Tl4GeS3 (#11); vdW-DF3-opt2; ρ 7.04 g/cm³; signed distance to the hull of all other phases (positive above) 82 meV per atom